[mBEEF] orthorhombic GaIn2P2Sb (Imm2, orthorhombic), (010) slab, slab thickness = 12.5 Å (remark: doubtful: it includes the strain energy of another functional's geometry): surface energy per unit area = 0.66 J/m2